Computed values

Within rev-vdW-DF2, CoAl(110) slab with Al/Co termination carrying adsorbed Al(CH₃CH(CH₂)CH₃) is found to have a shortest adsorbate-to-substrate Al–Co bond distance of 2.37 Å, a shortest Al-Al bond length at the adsorbate/surface interface of 2.78 Å, an Al–C bond distance in the adsorbate of 1.98 Å and a d_max(C-C) within the adsorbate of 1.54 Å.